Calculated properties

Within r²SCAN, interstitial O near the interface of amorphous ZrO2 on amorphous Al2O3 (2.6 Å into the amorphous Al2O3 from interface 2, bonded to 2 Al + 1 O at charge +2, bonded to 3 Al at charge -2) (remark: one site in one model; a metastable level in HSE06; the defect moves or rebonds away from this site; not converged with the cell's size; its depth differs with its charge; the same calculation in HSE06 missed its lab check) is found to have a transition level above valence band of amorphous ZrO2 (-1/-2) of 1.10 eV.